Simulation summary

Compound, Symmetry, Case, Theory, Remark, Result
baddeleyite-type HfO₂, -, "pair made of a carbon dopant on an oxygen site and a magnesium dopant on a hafnium site, charge 0, spin 1, on the O site with 3 Hf at a mean 2.08 Å, about C1 symmetry, nucleus: O with 3 Hf at 2.02 to 2.11 Å, 2.73 Å from the atom with the most spin", DD-PBE0 on HSE06 geometries, "the ground state is unsure; the sign means little, as η is near 1", nuclear quadrupole coupling constant of ¹⁷O -0.79 MHz
alpha-Al₂O₃, -, "pair made of a magnesium dopant on an aluminum site and a zinc dopant on an aluminum site, charge 0, spin 1, about C1 symmetry, nucleus: O with 3 Al at 1.87 to 2.00 Å and 1 Zn at 2.05 Å, 2.63 Å from the atom with the most spin", DD-PBE0 on HSE06 geometries, "the sign means little, as η is near 1", nuclear quadrupole coupling constant of ¹⁷O -2.79 MHz
monoclinic ZrO2, P21/c, "Hf on Zr's site next to N on O's site, charge +2, spin 1/2, on the O site with 3 Zr at a mean 2.09 Å, about C1 symmetry, nucleus: O with 1 Hf at 2.13 Å and 3 Zr at 2.14 to 2.29 Å, 2.61 Å from the atom with the most spin", r2SCAN on HSE06 geometries, -, nuclear quadrupole coupling constant of ¹⁷O -0.89 MHz; net spin within the atom's Voronoi cell 0.012 electrons
HfZrO₄, Pc, "pair made of a silicon dopant on a hafnium site and an oxygen interstitial, polar orthorhombic phase, Hf and Zr in alternate (001) planes, charge -1, spin 1/2, about C1 symmetry, nucleus: O with 1 Si at 1.76 Å, 1 Hf at 2.18 Å and 1 Zr at 2.37 Å, 2.49 Å from the atom with the most spin", r2SCAN on HSE06 geometries, this charge is never the stable one, nuclear quadrupole coupling constant of ¹⁷O -3.93 MHz; net spin within the atom's Voronoi cell 0.043 electrons